Computed values

Calculations on rhenium monosilicide in contact with silicon (110), with Pt segregation with r2SCAN with HSE06 band edges (remark: this method failed its lab check) yield a Schottky barrier to the conduction band of 0.71 eV and a Schottky barrier to the valence band of 0.41 eV. With dielectric-dependent PBE0, we obtain for the Si2Ta2O9–InGaP2 interface (remark: a learned potential made the glass; this method failed its lab check) a calculated E_g,ins of 6.757 eV. Calculations on 1T'-MoTe2 (001) grown on tetragonal germanium dioxide (100) with r2SCAN+rVV10 yield a shortest interatomic distance across the interface of 3.06 Å and an interface dipole barrier of -1.00 eV. With r2SCAN+rVV10, we obtain for monoclinic zinc metasilicate (110) grown on monoclinic zinc tungstate (010) a work of separation W_sep of 0.75 J m⁻², a shortest interatomic distance across the interface of 1.89 Å and an interface dipole barrier of 0.67 eV. With r2SCAN with HSE06 band edges, we obtain for Zr3In in contact with AlGaN2 (0001) (remark: this method failed its lab check) a Schottky barrier to the conduction band of 1.36 eV and a Schottky barrier to the valence band of 2.82 eV. With r2SCAN+rVV10, we obtain for tantalum nitride (10−11) (ε-TaN type) covered by antimony (0001) a work of separation W_sep of 1.15 J m⁻², an interfacial work of adhesion (bounded above by 2γ of the metal) of 0.60 J m⁻², a contact angle θ of 0 degrees and an interface spacing of 2.00 Å. Calculations on CoTa on a zirconia substrate with r2SCAN with HSE06 band edges (remark: a learned potential made the glass; doubtful) yield a Schottky barrier to the valence band of 3.896 eV. Calculations on In0.125Al0.125Ga0.75As/AlAs on GaAs(001) with HSE06 + spin-orbit coupling yield a ΔE_c (AlAs relative to In0.125Al0.125Ga0.75As) of 0.131 eV, a ΔE_v (In0.125Al0.125Ga0.75As relative to AlAs) of 0.561 eV, a calculated band gap E_g of In0.125Al0.125Ga0.75As of 1.280 eV and a calculated band gap E_g of AlAs of 1.971 eV. With r2SCAN with hybrid band edges, we obtain for the Ga0.5Si0.5O1.5N0.17–gallium nitride interface (remark: a learned potential made the glass) a hole injection barrier of 1.145 eV. With r2SCAN with HSE06 band edges, we obtain for Lu3Si5 in contact with silicon (100), with Sn segregation (remark: this method failed its lab check) a Schottky barrier to the conduction band of 0.07 eV and a Schottky barrier to the valence band of 1.05 eV. With r2SCAN+rVV10, we obtain for C15 YNi2 (100) grown on cubic hafnium nitride (100) a work of separation W_sep of 2.59 J m⁻², a shortest interatomic distance across the interface of 1.89 Å and a contact potential difference Φ(YNi2) − Φ(HfN) of 1.77 eV. Calculations on the tetragonal HfSiS (001)/spinel zinc thioaluminate (100) interface with r2SCAN+rVV10 with HSE06 band edges (remark: this method failed a lab check: a barrier's change between two metals on one substrate) yield a Schottky barrier to the conduction band of 0.72 eV and a Schottky barrier to the valence band of 2.69 eV.